DFT results

LaSnO (space group P4/nmm) by HSE => electronic DOS in a window of about ±0.2 eV centered on the Fermi energy 0.196 states/eV per atom